{"compound": "alpha-KrF2", "space_group": "I4/mmm", "system": "element: F, hole: whole", "method": "r2SCAN, with a whole hole", "energy of the first inflection in the fluorine K-edge XANES in the full core-hole (FCH) approximation [eV]": 682.1, "position of the first F K-edge XANES peak (full core hole) [eV]": 682.4, "cross-section σ at the first fluorine K-edge NEXAFS peak with a full 1s hole [Mb]": 0.852, "photon energy of the most intense F 1s NEXAFS resonance with a full core hole [eV]": 682.4}